Calculated properties

r2SCAN predicts that CuNbO$_{3}$ in R-3 has a median photon energy of the optical transitions of 2.519 eV.
HSE06+BSE predicts that CO$_{2}$ in R-3m (at 1 GPa) has a median photon energy of the optical transitions of 11.25 eV.
mBEEF predicts that BeZn3TeS3 in Imm2 (Cm order with 42% unlike pairs) has a median photon energy of the optical transitions of 6.456 eV.
r2SCAN predicts that stillwellite-type PbBPO$_{5}$ (+2.4% (10-10) biaxial strain) has a median photon energy of the optical transitions of 10.26 eV, a total energy per atom referenced to zero strain of 7.699 meV/atom and a half-trace of the in-plane stress tensor (compression negative) of 4.577 GPa.
PBEsol gives Pd$_{3}$ZnO$_{6}$ in Cmmm (uniaxial [010] strain of -1.5%, laterally clamped) a median photon energy of the optical transitions of 2.427 eV, a total energy per atom referenced to zero strain of 2.999 meV/atom and a uniaxial stress (tension positive) of -5.439 GPa.
PBE0-1/3 predicts that NaBe$_{2}$Zn$_{2}$P$_{3}$ in R3m (R3m-ordered, unlike-pair fraction 67%) has a median photon energy of the optical transitions of 6.552 eV.
r2SCAN+rVV10 predicts that Pb$_{5}$GeO$_{8}$ in P-1 has a median photon energy of the optical transitions of 5.577 eV.
r2SCAN+D3(BJ) predicts that Mg3Al2P4 in C2/c has a median photon energy of the optical transitions of 4.930 eV.
r2SCAN+rVV10 predicts that Cd2Hg2Se3S in Pm has a median photon energy of the optical transitions of 3.537 eV.
MS1 gives AlSeCl in Pmmn a median photon energy of the optical transitions of 7.491 eV.
mBEEF predicts that Ac2HfN2Se2 in I4/mmm (on the lattice of Ac2HfN2S2) has a median photon energy of the optical transitions of 6.106 eV.
PBEsol gives Ca$_{5}$Bi$_{2}$O$_{2}$ in P4/mmm a median photon energy of the optical transitions of 3.484 eV.